Q: What does HSE06 give for Ir3Rh3Pt2Al8 in C2/m (remark: doubtful: it includes the strain energy of another functional's geometry)?
A: The energy relative to the Fmm2 order with 57% unlike pairs is -4.998 meV/atom.